Task: estimate the r2SCAN+rVV10 result for the reaction Ge2H6(g) → Ge2H5* + H* (dissociative adsorption; Ge2H5 goes to the Ge atom and H to the Sn atom) at the two atoms of one dimer (bare Ge and bare Sn) on otherwise H-covered Ge(001)-2×1 (2.56 nm² cell).
Answer: Ge-Ge distance at the transition state (a bond that the reaction forms) 2.80 Å, H-Sn distance at the transition state (a bond that the reaction forms) 2.17 Å, Ge-H distance at the transition state (a bond that the reaction breaks) 1.68 Å and lower bound on the transition state's imaginary frequency 198 cm-1